HSE12s run on hexagonal CrSc6Te2 in P-62m finished: DOS within ~0.4 eV of EF = 0.660 states/eV per atom
DFT-PBEsol run on tetragonal U2N2Te in I4/mmm, (101)-oriented surface, 3.7 Å film finished: E_vac − EF = 2.50 eV
hybrid DFT (HSE06) run on orthorhombic Mo2C (molybdenum hemicarbide) in Pnnm, (001)-oriented surface, 10.5 Å film finished: theoretical band gap Eg = 0.00 eV [experiment: bulk Mo2C (phase not stated): band gap = 0 eV (a metal, no gap)]
hybrid DFT (HSE06) run on tetragonal SnAg4 in I4/m, (101)-oriented surface, 3.5 Å film (remark: doubtful) finished: E_vac − EF = 4.29 eV
hybrid DFT (HSE06) run on hexagonal InPt3 in P63/mmc, (0001)-oriented surface, 6.9 Å film finished: E_vac − EF = 5.15 eV
optPBE-vdW run on cubic TiScBa2O6 in Fm-3m, neutral H_i defect, 30-atom cell, from the pure elements (remark: doubtful: it includes the strain energy of another functional's geometry) finished: formation enthalpy = -1.27 eV
DFT (r2SCAN) run on rhombohedral Pb3Mg2S4Se in R-3m, (11-20)-oriented surface, 8.0 Å film (remark: doubtful: the cells may differ in a second way, such as a distortion that only some of them made, so their differences needn't come from the stated change) finished: ionization potential (IP) = 5.22 eV
DFT-PBEsol run on WSn3S5Se3 in Cm finished: DOS within ~0.4 eV of EF = 0.408 states/eV per atom
DFT (r2SCAN) run on orthorhombic calcium metagermanate perovskite, Er_Ca defect, 1 in 8 (remark: doubtful) finished: total magnetization of the cell = 2.841 μB, highest spin moment of any atom = 2.830 μB
mTASK run on tetragonal Ag4Br3I in I-42m, neutral V_Br defect (site 2 of 2), 32-atom cell finished: highest spin moment of any atom = 0.064 μB
HSEsol run on Ti4SiBi2, (101)-oriented film, about 9 Å thick (on the ordered crystal's own axes), with Zr for the outermost Ti finished: DOS within ~0.2 eV of EF = 0.650 states/eV per atom
PET-MAD-S 1.6 (machine-learned potential) run on hexagonal AuHf4C2S in P-6m2, neutral V_C defect, 32-atom cell, from the pure elements finished: formation enthalpy = 3.07 eV
DFT-PBEsol run on hexagonal Co3Ru in P-6m2, (11-20)-oriented surface, 3.8 Å film finished: E_vac − EF = 4.49 eV
DFT-PBEsol run on hexagonal CuBaAs in P63/mmc, neutral V_As defect, 24-atom cell, from the pure elements finished: formation enthalpy = 3.36 eV
r²SCAN+rVV10 run on TlAsTe2 in R3m, (11-20) surface, 10.4 Å film finished: ionization potential (IP) = 4.86 eV
r²SCAN+SOC run on tetragonal Ga3In5Ba2 in P-4m2, neutral V_Ga defect (4-fold site), 30-atom cell, from the pure elements (remark: doubtful: it includes the strain energy of another functional's geometry) finished: formation enthalpy = 0.54 eV